| compound | space group | theory | result |
|---|---|---|---|
| Ir₂Fe | Cm, no. 8 | HSE06 | computed E_gap 0.00 eV |
| C₅H₅Cl₂CuNO | P2₁/c, no. 14 | r2SCAN+rVV10 | m* of holes at 16° from the normal to (100) 23 m0; hole effective mass along [010] 27 m0 |